Calculated properties

## Ba2NbSnSe6 (space group P4/mmm)
RPBE results
remark: doubtful
DOS near EF (about ±0.2 eV): 0.244 states/eV per atom

## GaAlSb2 (space group R3m)
HSE06@PBE results
calculated energy gap: 0.6 eV

## YPtSn (space group F-43m)
PET-OMat-S (machine-learned potential) results
isotropic shear modulus μ (Hill approximation): 14.99 GPa
VRH Young's modulus: 42.45 GPa
elastic modulus C11: 118.4 GPa
elastic modulus C12: 66.47 GPa
elastic modulus C44: 10.20 GPa
Poisson's ratio (Voigt–Reuss–Hill average): 0.416

## half-Heusler titanium cobalt antimonide (space group F-43m), biaxially strained by -3% in the (111) plane
PBEsol results
lowest optical phonon frequency at Γ (imaginary shown as negative): 247.5 1/cm
average ε∞: 19.58
zero-frequency electronic refractive index (directional average): 4.425